{"compound": "the aqueous cleavage of the Si-H bond of SiH(SiH3)2-H (a cluster model of silicon) by HF", "system": "4 further explicit waters, etchant at 1 mol/L, associative path", "method": "r2SCAN-D4/SMD//B3LYP-D4", "remark": "this method missed its lab check", "free energy of activation ΔG_act (25 °C, max. rise from reactants or any prior minimum) [kJ/mol]": 76.0, "decadic logarithm of the Eyring–Polanyi rate per bond in s⁻¹ at 25 °C with etchant at 1 mol dm⁻³": -0.5}
{"compound": "clean (111) surface of platinum", "system": "band of the Pt-O stretch of O bonded to Mo and Pt (mixed with the skeletal bend at Mo bonded to Cl, two O and three Pt; one mode per cell) at the reacting site after the step MoO2Cl2 → MoO2Cl* + Cl*, 1.1 nm² cell", "method": "r2SCAN+rVV10", "remark": "not checked against measurements; the product may have lower forms", "absolute IR intensity A per cell (E-field perpendicular to the surface) [km/mol]": 8.1}
{"compound": "gaseous ZrH(vinyl)3⁻", "system": "doublet, rearranged, anion of: hydridotrivinylzirconium", "method": "ωB97X-D3(BJ)", "ZPE correction [eV]": 3.412}
{"compound": "the gas-phase insertion SiBr4 + SiF2 → SiBr3SiBrF2", "method": "ωB97X-D3(BJ)", "reaction entropy ΔSr (298 K, 1 bar) [J/(mol K)]": -153.4, "ΔZPE_rxn [kJ/mol]": 7.4}
{"compound": "rutile GeO2", "system": "Os(Ge) center, charge +1, spin 3/2, about D2h symmetry, nucleus: O with 3 Ge at 1.88 to 1.90 Å, 3.92 Å from the atom with the most spin, mean of 8 alike", "method": "r2SCAN on HSE06 geometries", "remark": "the ground state is unsure", "CQ(¹⁷O) [MHz]": 7.82, "Voronoi spin population of the atom [electrons]": 0.004}
{"compound": "gas-phase CH3OH oxidative addition to the (acac)Cu fragment giving (acac)CuH(CH3O)", "system": "acac: acetylacetonate", "method": "transition-state theory with Eckart tunneling on r2SCAN-D4//ωB97X-D3(BJ)", "remark": "the same calculation in ωB97M-V missed its lab check on rates; may be far slower at low pressure", "log10(k∞/cm³ molecule⁻¹ s⁻¹) at 100 °C": -18.5, "log10(k∞/cm³ molecule⁻¹ s⁻¹) at 200 °C": -17.7, "log10(k∞/cm³ molecule⁻¹ s⁻¹) at 300 °C": -17.2, "log10(k∞/cm³ molecule⁻¹ s⁻¹) at 400 °C": -16.8}
{"compound": "the reaction MoF5* → MoF4* + F* on Si-terminated Mo3Si(110) precovered with 14.8 F per nm²", "system": "1.35 nm² cell", "method": "RPBE//rev-vdW-DF2", "remark": "the layer has a lower arrangement that the search missed; the surface itself rearranges; the layer rearranges into a higher form than its reference, and a lower one may exist; may include a further rebuilding of the surface; only an estimate, as no saddle converged", "TS energy vs. gas-phase reactant [eV]": 2.76}
{"compound": "TiAl3", "space_group": "I4/mmm", "system": "Be on Al's site, the lowest of the inequivalent sites", "method": "r²SCAN", "remark": "not checked against measurements", "dissolution energy of Be with elemental bulk Be and Al as reference states [eV]": 1.00}
{"compound": "chromium at the coincidence interface joining Cu(111) to bcc Ta(110)", "system": "one solute atom per 0.78 nm², matched at 14:10 surface cells, rotated by 10.2°, Ta strained by 3.1% and -2.7%", "method": "r²SCAN", "remark": "not checked against measurements; an idealized interface, with no sites tried inside the Ta; the conductor would break within itself first", "free-surface segregation energy in copper, solute on the Cu fracture surface, referenced to a bulk substitutional site (negative if bound) [eV]": -0.10}
{"compound": "monoclinic ZrO2", "space_group": "P2_1/c, monoclinic", "system": "Ge(Zr)–Si(Zr) pair, charge +1, spin 1/2, about C1 symmetry, nucleus: Zr with 7 O at 2.04 to 2.27 Å, 2.25 Å from the atom with the most spin", "method": "DD-PBE0 on HSE06 geometries", "remark": "the isotropic part lacks core polarization", "anisotropic component (A∥ − A_iso)/2 of the ⁹¹Zr hyperfine tensor [MHz]": 0.27}
{"compound": "wurtzite AlN", "space_group": "P63mc", "system": "Mg on Al's site next to interstitial H, charge +1, spin 1/2, about Cs symmetry, nucleus: Mg with 4 N at 1.98 to 2.23 Å, part of the defect, 2.23 Å from the atom with the most spin", "method": "HSE", "Voronoi spin population of the atom [electrons]": 0.023, "local s-channel spin population (PAW-sphere projection) [electrons]": -0.004, "spin-up minus spin-down p occupation in the atom's PAW sphere [electrons]": 0.007, "d-orbital spin population in the atom's PAW sphere [electrons]": 0.005}
{"compound": "Hf0.5Zr0.5O2, polar orthorhombic phase (Pca21)", "system": "(101) film at -3% biaxial strain, one quasi-random Hf16Zr16O64 cell, uniform polarization reversal with oxygen crossing the cation planes, through Pbcm", "method": "HSE06 on r2SCAN+rVV10 geometries", "theoretical band gap (at the transition state) [eV]": 5.74}
{"compound": "clean (111) surface of rhodium", "system": "loss peak (mostly the antisymmetric B-F stretch of F bonded to B) in the infrared difference spectrum (after less before, reacting groups only, field normal to the surface, 20 cm-1 line width) of the step F* + BF2* → BF3 (earlier: BF3 dissociates at its bond to F), 1.0 nm² cell", "method": "r2SCAN+rVV10", "remark": "not checked against measurements; the product may have lower forms", "decrease in IR intensity per cell (single-line equivalent, matched by peak height) [km/mol]": 13}
{"compound": "gaseous SbCl3(thf)", "system": "name: trichloro(tetrahydrofuran)antimony", "method": "ωB97X-D3(BJ)", "distance from the Sb centre to the nearest ligand Cl atom [Å]": 2.337, "longest Sb(center)–Cl(ligand) distance [Å]": 2.353, "Sb-O internuclear distance [Å]": 2.663, "smallest ∠(Cl–Sb–Cl) [degrees]": 94, "max. bond angle Cl-Sb-Cl [degrees]": 97, "minimum bond angle θ(Cl–Sb–O) [degrees]": 82}
{"compound": "a regular C-C bond near the interface of SiO2 on the polar faces of 4H-SiC (model 4)", "system": "1.1 Å into the 4H-SiC from interface 1, the Si face, (0001), of 4H-SiC against SiO2, total charge 0, reaction: C-C + H2S → C-SH + H-C", "method": "r2SCAN + transition-state theory with a kT/h prefactor", "remark": "one path at one site in one model; an end point may not be fully relaxed; more than one step, with one saddle converged; not checked against measurements", "lg(kf/s⁻¹), ZPE-corrected, at 125 °C": -24.7, "lg(kf/s⁻¹), ZPE-corrected, at 400 °C": -9.1}
{"compound": "a-InZnO (In:Zn = 1:2)", "system": "In atom (bonded to 5 O; to 6 O without the defect; 2.27 Å from the defect) at an O vacancy (charge 0; the missing O was bonded to 2 In and 2 Zn; nearest metals Zn at 1.5 Å, Zn at 1.6 Å, In at 2.3 Å, In at 2.6 Å and Zn at 2.9 Å)", "method": "LAK on r2SCAN geometries", "remark": "such values missed their lab check, which had only other elements; a learned potential made the glass", "quadrupole coupling constant C_Q of ¹¹⁵In [MHz]": -143}